A-type Y2O3 [P-3m1], (11-20) surface, 3.6 Å film by HSE06@PBE => ionization potential 5.76 eV
LiSbSe2 [Cm], (010) surface, 11.4 Å film by HSE06@PBE => ionization potential 5.27 eV